First-principles data

1. wurtzite aluminum nitride (No. 186), interstitial C (Cᵢ), charge +1, spin 1/2, about Cs symmetry, nucleus: C with 1 N at 1.24 Å and 2 Al at 1.95 to 1.96 Å, part of the defect, 1.24 Å from the atom with the most spin: DD-PBE0 on HSE06 geometries isotropic ¹³C hyperfine coupling constant -18.4 MHz, anisotropic ¹³C HFC A_aniso (A∥ = A_iso + 2A_aniso) 33.9 MHz, site spin magnetisation (Voronoi-cell integration) 0.272 electrons